Simulation summary

At the PBEsol on r²SCAN+rVV10 geometries level, a rutile cell of 12 TiO2 formula units in which 4 Zn and 8 Sb occupy Ti sites (stress-free P42/mnm cell, most stable ordering found, in the frame of the ideal rutile cell with a ≤ b) (remark: not checked against measurements) shows a mean Born effective charge Z*aa of Sb of 4.81 e, a ⟨Z*bb⟩ of Sb of 4.81 e, an average dynamical effective charge of antimony in the c direction of 5.16 e, a mean Born effective charge Z*aa of Zn of 2.39 e, a ⟨Z*bb⟩ of Zn of 2.39 e and an average dynamical effective charge of zinc in the c direction of 2.65 e.